Computed values

The (11-20) surface of CrFeTe2 (P-3m1) (6.0 Å film) was studied in PBEsol (remark: doubtful), where its degree of spin polarisation around E_F equals -31.22 %. Within PBEsol, the (110) surface of CoPtAgAl (F-43m) (8.6 Å film) is found to have a degree of spin polarisation around E_F of -60.87 %. Within PBE, bcc Fe (Im3̄m, No. 229) (remark: doubtful) is found to have a degree of spin polarisation around E_F of 22.88 %. Within PBE, the (110) surface of Fe2CoPd (P4/mmm) (7.8 Å film) (remark: doubtful) is found to have a degree of spin polarisation around E_F of -56.26 %. Within rev-vdW-DF2, a Fe-on-W substitution in trigonal S₃SeWZr (P3m1, No. 156) (1 in 4) is found to have a degree of spin polarisation around E_F of 21.70 %, a total magnetic moment per cell of 1.78 μB and a maximum local spin moment of 1.641 μB. Within PBEsol, the (001) surface of FeRu (Fd-3m) (7.3 Å film) (remark: not the ground state) is found to have a degree of spin polarisation around E_F of -7.49 % and a maximum local spin moment of 2.436 μB. A (111)-oriented film of Fe₃Pt (about 9 Å thick) was studied in PBE (remark: doubtful), where its degree of spin polarisation around E_F equals -76.94 %. a L10 FeNi(110) slab (8.9 Å film) was studied in LDA (remark: doubtful), where its degree of spin polarisation around E_F equals -52.04 %. Within r²SCAN, a Pt-on-Co substitution (next to 2 Co, 4 Fe and 6 Ni) in orthorhombic Co₃Fe₂Ni₃ (Pmmm, No. 47) (16.7% Pt) is found to have a degree of spin polarisation around E_F of -57.99 %, a total magnetic moment per cell of 24.89 μB and a maximum local spin moment of 3.057 μB. The (110) surface of FePt2Hg (P4/mmm) (8.1 Å film) was studied in PBE (remark: doubtful), where its degree of spin polarisation around E_F equals -59.61 %. an orthorhombic Co₃Mn(110) slab (Pmmm, No. 47) (8.1 Å film) was studied in PBE, where its degree of spin polarisation around E_F equals -29.83 % and its maximum local spin moment equals 3.626 μB. A (001) film of In (about 7 Å thick, with Fe for the outermost In) was studied in PBEsol, where its degree of spin polarisation around E_F equals -39.67 % and its maximum local spin moment equals 2.633 μB. tetragonal Co₃Ni₃Sb₂ (P4mm, No. 99) was studied in PBEsol (remark: doubtful: the average over energy may be far from the value at the Fermi level itself, and can even change the other way), where its degree of spin polarisation around E_F equals -14.16 %. Within r²SCAN, cubic Co₂Hf (Fd3̄m, No. 227) (remark: doubtful) is found to have a degree of spin polarisation around E_F of -23.68 % and a maximum local spin moment of 1.266 μB. Within PBEsol, the (110) surface of B2 FeRh (Pm-3m) (12.6 Å film) is found to have a degree of spin polarisation around E_F of -65.95 % and a maximum local spin moment of 3.226 μB. Within PBEsol, the (11-20) surface of CoAg (P-6m2) (9.3 Å film) (remark: doubtful) is found to have a degree of spin polarisation around E_F of -70.04 %. Within PBE, an orthorhombic MnNiP(010) slab (Pnma, No. 62) (5.2 Å film) is found to have a degree of spin polarisation around E_F of -12.13 % and a maximum local spin moment of 3.336 μB. A (100)-oriented film of Au₂CuPt₃ (about 9 Å thick (on the ordered crystal's own axes), with Ni for the outermost Au) was studied in revPBE, where its degree of spin polarisation around E_F equals -46.67 % and its maximum local spin moment equals 0.948 μB. Within LDA, an orthorhombic Mn₃S₂Se(010) slab (Immm, No. 71) (9.8 Å film) is found to have a degree of spin polarisation around E_F of -23.47 % and a maximum local spin moment of 3.535 μB. Within LDA, the (111) surface of L12 MnZn3 (Pm-3m) (8.8 Å film) (remark: not the ground state; doubtful) is found to have a degree of spin polarisation around E_F of -30.46 %. A Sb-on-Cu substitution in tetragonal Cr₂CuSe₄ (I4₁/amd, No. 141) (1 in 4) was studied in BLYP, where its degree of spin polarisation around E_F equals 72.69 %, its total magnetic moment per cell equals 22.06 μB and its maximum local spin moment equals 2.822 μB. A Hg-on-Si substitution in Heusler Co₂MnSi (1 in 8) was studied in r²SCAN (remark: doubtful: the average over energy may be far from the value at the Fermi level itself, and can even change the other way), where its degree of spin polarisation around E_F equals 63.59 %. Within PBEsol, an orthorhombic CoFe₅Ni₂(010) slab (Cmm2, No. 35) (3.8 Å film) (remark: doubtful) is found to have a degree of spin polarisation around E_F of -59.23 %. a monoclinic CoIr(001) slab (C2/m, No. 12) (8.6 Å film) was studied in PBEsol, where its degree of spin polarisation around E_F equals -12.97 % and its maximum local spin moment equals 1.488 μB. Within PBE, a L12 MnPt₃(111) slab (9.1 Å film) is found to have a degree of spin polarisation around E_F of -1.25 % and a maximum local spin moment of 4.016 μB. Within LDA, a cubic FeMn(110) slab (Pm3̄m, No. 221) (5.9 Å film) is found to have a degree of spin polarisation around E_F of 31.37 % and a maximum local spin moment of 1.466 μB. corundum O₃V₂ (R3̄c, No. 167) was studied in PBEsol+U (remark: doubtful: the result may owe much to the strain of another method's geometry), where its degree of spin polarisation around E_F equals 100 % and its maximum local spin moment equals 1.940 μB. In experiments on it, the ordered moment is 1.2 μB (for V). Within r²SCAN, a tetragonal GdPdRuSi₂(100) slab (I4̄m2, No. 119) (8.2 Å film) is found to have a degree of spin polarisation around E_F of 14.27 % and a maximum local spin moment of 7.134 μB. Within LDA, a (110) film of MnZnS2 (about 7 Å thick ({100} on the underlying cubic axes), with Sn for the outermost Mn) (remark: doubtful) is found to have a degree of spin polarisation around E_F of 8.64 %. Within PBE, monoclinic Cd₂Co₂MgO₆Zn (Cm, No. 8) is found to have a degree of spin polarisation around E_F of -85.88 %, a maximum local spin moment of 2.437 μB and an enthalpy of mixing ΔH_mix from the Cm end members MgCd₂Zn₃O₆ and MgCd₂Co₃O₆ of 6.544 meV/atom. monoclinic CrN₅Ti₃Zr (Cm, No. 8) was studied in optB86b-vdW, where its degree of spin polarisation around E_F equals 2.37 % and its maximum local spin moment equals 1.775 μB. Within PBEsol, a tetragonal MnRbTe₂(100) slab (I4̄m2, No. 119) (8.6 Å film) (remark: doubtful) is found to have a degree of spin polarisation around E_F of 71.45 %.